- Ag atom inserted into amorphous Zr2Al2O7, charge +1, mean over cells: r2SCAN+rVV10 on r2SCAN geometries (remark: not checked against measurements; a learned potential made the glass) activation barrier for moving 10 Å from the ground-state site 2.40 eV
- Ag atom inserted into amorphous Al3O3N, charge 0, mean over cells: HSE06 on r2SCAN geometries (remark: not checked against measurements; a learned potential made the glass) activation barrier for moving 10 Å from the ground-state site 2.28 eV